First-principles data

* MnV2O6 (space group C2/c): r2SCAN+U bulk modulus B 54 GPa
* BaNb2O3 (space group I4/mmm): r2SCAN bulk modulus B 145 GPa